DFT results

Formula; Space group; Functional; Layer spacing in the crystal [Å]; Shortest contact between layers [Å]
triclinic C17H14CuN5S; P-1; r2SCAN+rVV10; 3.91; 2.25
monoclinic AuS2Sb2; P21/m; r2SCAN+rVV10; 5.13; 3.40
orthorhombic Au2Sr6Zn; Fmmm; r2SCAN+rVV10; 7.10; 4.36
monoclinic F8In2Mn3; C2/m; r2SCAN+U+rVV10; 6.59; 3.34
monoclinic AsBa4Pd; P2/m; r2SCAN+rVV10; 7.76; 5.06
C6H6N4Ni; Pbcn; r2SCAN+rVV10; 5.13; 2.18
monoclinic FeNbS5; P21/m; r2SCAN+rVV10; 7.78; 3.18
monoclinic H2LiO2P; C2/m; r2SCAN+rVV10; 5.91; 2.44